Calculated properties

diamond cubic Si (space group Fd-3m), Se on Si's site next to interstitial N, charge +1, Cs symmetry, local vibrational mode: the 2nd highest of 3 | HSE06 at r2SCAN's lattice | harmonic vibrational frequency (64-site supercell, single k-point) 701 1/cm